We ran r2SCAN+D3(BJ) on ZnGeN₂ (zinc germanium nitride) [#187] (at 12 GPa) and found that its DOS near EF (about ±0.2 eV) is 0.270 states/eV per atom and its mean Fermi velocity ⟨vF⟩ is 4.087 10⁵ m/s.
When Al1 Ga1 O3 [#148] (-0.8% equibiaxial strain in (0001)) is calculated with PBE, the length of lattice vector a is 4.890 angstrom, the unit-cell edge length c is 13.46 angstrom, the crystal density is 5.172 g/cm3, the ⟨dNN⟩ is 1.890 angstrom, the shortest bond length from Ga to its first coordination sphere is 1.926 angstrom and the distance from gallium to the furthest atom in its first coordination sphere is 2.121 angstrom.
When CoNi2B3 [C2/m] is calculated with PBE, the E_form is -0.3 eV atom⁻¹.
When Ge1 Si1 [#156] (+1.2% uniaxial deformation along [112̄0]) is calculated with LDA, the mean atomic volume is 21 Å3/atom.